Within r2SCAN, P trapped at a vacancy of Si in CoSi (space group P213) (P next to 7 Co and 6 Si) is found to have a vibrational energy ħω of P in the fixed host (lowest of three modes) of 37 meV, a vibrational energy ħω of P in the fixed host (middle of three modes) of 37 meV and a vibrational energy ħω of P in the fixed host (highest of three modes) of 47 meV.